DFT results

| compound | symmetry | method | remark | bulk modulus [GPa] |
|---|---|---|---|---|
| Mg3La3Cu2AuZn3 | Imm2 | PBEsol | - | 65 |
| NiCu3Al4 | P4/mmm | MACE-MPA-0 (machine-learned potential) | doubtful: it relaxed to a cell whose proportions differ from the given one's by over 8% | 121 |